Within r2SCAN with HSE06 band edges, H on P's site in zinc-blende BP (F-43m) (in the growth that favours it most, with chemical potentials relative to the elements of -0.71 eV for H and -0.7 eV for P) (remark: the defect may not keep this charge in a larger cell; an unsure finite-size correction; not checked against measurements) is found to have an E_f(q = -2, EF = E_VBM) of 9.19 eV.

Within r2SCAN with HSE06 band edges, Bi at the C position in 4H-SiC (on the 2b site with 4 Si neighbours at a mean 1.88 Å, in the growth that favours it most, with chemical potentials relative to the elements of 0 eV for Bi and -0.59 eV for C) (remark: not converged with the cell's size; not checked against measurements) is found to have an E_f(q = +2, EF = E_VBM) of 6.39 eV, an E_f(q = +1, EF = E_VBM) of 6.74 eV, an E_f(q = 0, EF = E_VBM) of 9.64 eV, an E_f(q = -1, EF = E_VBM) of 13.02 eV and a formation energy with the Fermi level at midgap of 8.31 eV.

Within r2SCAN+rVV10 with HSE06 band edges, W at an interstitial site in As2Se3 (No. 12) (in the growth that favours it most, with chemical potentials relative to the elements of -1.43 eV for W) (remark: a lower state may be missing; an unsure finite-size correction; not checked against measurements) is found to have an E_f(q = +5, EF = E_VBM) of 1.00 eV.

Within r2SCAN+rVV10 with HSE06 band edges, Mg on W's site in 2H-WSe2 (P63/mmc) (in the growth that favours it most, with chemical potentials relative to the elements of -2.88 eV for Mg and -1.7 eV for W) (remark: the defect may not keep this charge in a larger cell; not checked against measurements) is found to have an E_f(q = +2, EF = E_VBM) of 4.08 eV and an E_f(q = +1, EF = E_VBM) of 3.77 eV.

Within r2SCAN with HSE06 band edges, Ru at an interstitial site in w-AlN (in the growth that favours it most, with chemical potentials relative to the elements of 0 eV for Ru) (remark: a lower state may be missing; not converged with the cell's size; not checked against measurements) is found to have an E_f(q = -2, EF = E_VBM) of 18.75 eV.

Within HSE, interstitial As in ceria (CeO2) (Fm-3m) (with the pure elements as reservoirs) (remark: a lower state may be missing; an unsure finite-size correction; not checked against measurements) is found to have an E_f(q = +5, EF = E_VBM) of -7.15 eV.

Interstitial Ru in bixbyite In2O3 (Ia-3) (in the growth that favours it most, with chemical potentials relative to the elements of 0 eV for Ru) was studied in r2SCAN with HSE06 band edges (remark: a lower state may be missing; not checked against measurements), where its E_f(q = +2, EF = E_VBM) equals -1.21 eV.

Within r2SCAN with HSE06 band edges, Pt at the Ga position in ZnInGaO4 (No. 160) (in the growth that favours it most, with chemical potentials relative to the elements of 0 eV for Pt and -3.53 eV for Ga) (remark: not converged with the cell's size; not checked against measurements) is found to have an E_f(q = +2, EF = E_VBM) of 0.61 eV.